Calculated properties

Sc5Rh6Cu (Immm) by DFT-r2SCAN => partial DOS of Sc 3d states at EF per eV and Sc atom 0.26, partial DOS of Rh 4d states at EF per eV and Rh atom 0.17, partial DOS of Cu 3d states at EF per eV and Cu atom 0.14
Ta₃Ca₂Li₂O₁₀ (I4/mmm, no. 139) by DFT-r2SCAN => rigidity modulus 75.5 GPa, elastic modulus (E) 190 GPa, Poisson ratio 0.26, calculated density 6.48 g/cc, incompressibility K 114 GPa, AU 0.87
Zr4AlGe (P4/mcc) by DFT-r2SCAN => computed electronic band gap 0.0 eV
Au₃Ba₂Ge₅ (Ibam, no. 72) by DFT-r2SCAN => mean Bader effective charge QB of Ba 1.31 e, mean Bader effective charge QB of Au -0.80 e, mean Bader effective charge QB of Ge -0.04 e
Ir₉V₂Ti (P4/mmm, no. 123) by DFT-r2SCAN => reflectance at a wavelength of 450 nm 69 %, reflectance at a wavelength of 550 nm 66 %, reflectance at a wavelength of 633 nm 66 %, reflectance at a wavelength of 650 nm 66 %
NbLiSeS (P3̄m1, no. 164) by r²SCAN shifted to the HSE06 gap => computed onset–gap separation (E_onset − E_gap) 0.79 eV, lowest photon energy with direct absorption coefficient α_dir ≥ 10 μm⁻¹ 1.83 eV, linear absorption coefficient (direct transitions, 589 nm) 22 per μm, ideal solar cell efficiency η (thickness L = 0.5 μm, direct absorption) 12.7 %
Ta₂FeSe₄ (C2/m, no. 12) by DFT-HSE06 => computed electronic band gap 0.0 eV
Pu₆UO₁₂ (R3̄, no. 148) by DFT-r2SCAN => uranium site moment 1.05 μ_B, plutonium site moment 4.19 μ_B